DFT results

crystal & space group & method & result \\
\hline
tetragonal FeSr2H5 & I4/mmm & r2SCAN meta-GGA & V/N 12.6 A^3/atom \\
tetragonal CaLiN & P4_2/mmc & r2SCAN meta-GGA & V/N 15.3 A^3/atom \\
Rb2AgSbCl6 & Fm-3m & r2SCAN+rVV10 & mass density 3.48 g/cm^3; energy relative to competing phases 17 meV/atom; energy of cohesion 3.07 eV per atom \\
Ca2CrNbO6 & P21/c & r2SCAN+U & ΔH_f -3.13 eV per atom \\
hexagonal Fe3Ti3Si2B & P-62m & DFT (PBE) & ΔH_f -0.71 eV per atom \\
orthorhombic VHgLiO4 & Ima2 & r2SCAN meta-GGA & net magnetic moment μ 0.00 Bohr magnetons per atom \\
HoCu2Ge2 & I4/mmm & r2SCAN meta-GGA & mass density 8.81 g/cm^3; energy relative to competing phases -33 meV/atom; DOS at the Fermi level 0.21 per eV per atom \\
elpasolite N2H8NaCrF6 & - & r2SCAN meta-GGA & conduction band edge spin splitting 0.62 eV \\
tetragonal AlNd2O3N & I4mm & DFT (PBE) & ΔH_f -2.69 eV per atom \\
cubic Ra2TlSbO6 & Fm-3m & r2SCAN meta-GGA & decomposition energy per O2 released 2.93 eV per molecule; mass loss as O2 in the first decomposition step 1.8 % \\
PbLa2Se4 & I-42d & r2SCAN+rVV10 & net magnetic moment μ 0.00 Bohr magnetons per atom \\
monoclinic FeKTe2 & C2/m & HSE06 hybrid DFT & computed smallest valence-to-conduction band separation at the same k-point 1.35 eV \\